Computed values

| Compound | Symmetry | Theory | Conduction-band effective mass [m₀] |
|---|---|---|---|
| KCoVCl₆ | C2 | r²SCAN+U+rVV10 | 12.00 |